First-principles data

compound & space group & functional & V/N [Å³ per atom] \\
\hline
manganese molybdenum iron arsenide MnMoFe$_2$As$_4$ & Pm, no. 6 & HSE06 & 16.2 \\